Simulation summary

Crystal & Functional & Remark & Result \\
\hline
Co_1 on Cu(111) & transition-state theory on RPBE with r2SCAN+rVV10's prefactor & the same calculation in r2SCAN+rVV10 missed its lab check on barriers; only a scale, as the barrier is under 3 kT & hopping rate per path in the easiest direction at 25 °C 4.1e+11 s⁻¹; hopping rate per path in the easiest direction at 100 °C 5.7e+11 s⁻¹; hopping rate per path in the easiest direction at 250 °C 8.3e+11 s⁻¹; hopping rate per path in the easiest direction at 400 °C 1e+12 s⁻¹ \\
Mo_1 on Co(10-10) & transition-state theory on RPBE & the same calculation in r2SCAN+rVV10 missed its lab check on barriers; the saddle is unconfirmed; functionals disagree on its spin & hopping rate per path in the easiest direction at 25 °C 3.8e+08 s⁻¹; hopping rate per path in the easiest direction at 100 °C 2.6e+09 s⁻¹; hopping rate per path in the easiest direction at 250 °C 2.3e+10 s⁻¹; hopping rate per path in the easiest direction at 400 °C 7.7e+10 s⁻¹ \\
a single Ti adatom on Ni(111) & transition-state theory on r2SCAN+rVV10 with RPBE's prefactor & this method missed its lab check on barriers; only a scale, as the barrier is under 3 kT & hopping rate per path in the easiest direction at 250 °C 2.1e+11 s⁻¹; hopping rate per path in the easiest direction at 400 °C 3.8e+11 s⁻¹ \\
Ni/TiN(100) (single adatom, bare surface) & transition-state theory on r2SCAN+rVV10 & this method missed its lab check on barriers & hopping rate per path in the easiest direction at 25 °C 17000 s⁻¹; hopping rate per path in the easiest direction at 100 °C 640000 s⁻¹; hopping rate per path in the easiest direction at 250 °C 4.2e+07 s⁻¹; hopping rate per path in the easiest direction at 400 °C 4.2e+08 s⁻¹ \\
F_1 on Ti(0001) & transition-state theory on r2SCAN+rVV10 with PBEsol's prefactor & this method missed its lab check on barriers & hopping rate per path in the easiest direction at 25 °C 140000 s⁻¹; hopping rate per path in the easiest direction at 100 °C 4.7e+06 s⁻¹; hopping rate per path in the easiest direction at 250 °C 2.6e+08 s⁻¹; hopping rate per path in the easiest direction at 400 °C 2.4e+09 s⁻¹ \\
Cu_1 on Ru(0001) & transition-state theory on r2SCAN+rVV10 & this method missed its lab check on barriers; the program warned about an electronic state; only a scale, as the barrier is under 3 kT & hopping rate per path in the easiest direction at 250 °C 1.2e+11 s⁻¹; hopping rate per path in the easiest direction at 400 °C 2.3e+11 s⁻¹ \\
a single Cu adatom on one layer of pseudomorphic Nb on Mo(110) & transition-state theory on RPBE with r2SCAN+rVV10's prefactor & not checked against measurements; the added element's arrangement is assumed & hopping rate per path in the easiest direction at 25 °C 2.6e+08 s⁻¹; hopping rate per path in the easiest direction at 100 °C 1.4e+09 s⁻¹; hopping rate per path in the easiest direction at 250 °C 1e+10 s⁻¹; hopping rate per path in the easiest direction at 400 °C 2.9e+10 s⁻¹ \\
lone W adatom on an Ga-doped W(110) surface (1/4 of top-layer sites substituted) & transition-state theory on RPBE with r2SCAN+rVV10's prefactor & not checked against measurements; the added element's arrangement is assumed & hopping rate per path in the easiest direction at 25 °C 2.3e-16 s⁻¹; hopping rate per path in the easiest direction at 100 °C 9.1e-11 s⁻¹; hopping rate per path in the easiest direction at 250 °C 0.00022 s⁻¹; hopping rate per path in the easiest direction at 400 °C 0.76 s⁻¹ \\